Task: estimate the GGA-PBEsol result for RuNi (space group P4/mmm) (-1.5% uniaxial strain along [100]).
Answer: cell parameter along the c axis 3.655 Å, mass density 11.19 g/cm3, mean nearest-neighbour distance 2.523 Å, shortest center-to-vertex distance in the Ni coordination polyhedron 2.523 Å, maximum first-shell bond length around nickel 2.571 Å and average lateral strain 0.523 %

Q: What does SevenNet-l3i5 (machine-learned potential) give for CrMoN₂ (space group P3̄m1) (-3% (101̄0) biaxial strain)?
A: The elastic strain energy is 26.67 meV/atom and the ⟨σ∥⟩ (tension positive) is -14.54 GPa.

Q: What does GGA-PBEsol give for rock-salt RbH (space group Fm-3m)?
A: The hole effective mass (harmonic mean over directions) is 0.807 m_0.

Q: What does PBE+U give for Heusler TmAg₂In?
A: The magnetic moment is 0.4 μB per atom.

Task: estimate the r²SCAN+SOC result for ordered Hf₀.₂₅Zr₀.₂₅Ti₀.₅IrSi (space group Pm) (+4.5% shear deformation between [100] and [010]).
Answer: density of states N(E) averaged over approximately EF ± 0.4 eV 0.563 states/eV per atom

Q: What does GGA-PBE give for Na₃TiF₈ (space group Cmcm) (cell parameters taken from Na₃ZrF₈)?
A: The mean nearest-neighbour distance is 2.034 Å and the mean distance d_avg of the 6 nearest atoms from the Ti site is 1.903 Å.

Task: estimate the PET-OMAD-S (machine-learned potential) result for Ca2Zn3Si (space group R-3m).
Answer: volume 18 Å^3/atom

Task: estimate the LDA result for GeBi₂Ga₂Te₇ (space group P3̄m1).
Answer: density of states N(E) averaged over approximately EF ± 0.4 eV 0.369 states/eV per atom